* KSbO₃ (space group Pnma), +1.2% isotropic strain within the (100) plane: GGA-PBEsol (remark: doubtful: the gap is so narrow that the bands may be crossed or inverted) computed bandgap 0.1 eV
* BiAlPAs (space group P3m1), on the lattice of InAlPAs: GGA-PBEsol electronic density of states near the Fermi level (within about 0.2 eV) 0.303 states/eV per atom, Fermi velocity averaged over the Fermi surface 5.083 10⁵ m/s
* zincblende SiGe (space group F4̄3m): r²SCAN polycrystalline shear modulus in the Voigt-Reuss-Hill approximation 63.73 GPa, aggregate Young's modulus Y (VRH) 153.3 GPa, c11 150.1 GPa, c12 54.03 GPa, c44 76.99 GPa
* ZnO (space group R3̄m), lattice parameters set to NiO values: DFT-LDA effective mass of electrons 0.25 m_e; vs experiment: unstrained ZnO (wurtzite, P63mc): electron mass = 0.24 m_e